Q: What does hybrid DFT (HSE06) give for a neutral Te vacancy (V_Te) (site 1 of 4) in monoclinic Hg6ZnSe3Te4 (Cm) (simulation box of 42 atoms)?
A: The calculated gap between filled and empty levels is 0.037 eV.

Task: estimate the vdW-DF2 result for substitutional Sn on the Bi site (Sn_Bi) in hexagonal Sc2PBi (P63/mmc) (1 of 8 replaced).
Answer: density of states within about 0.4 eV of the Fermi level 0.544 states/eV per atom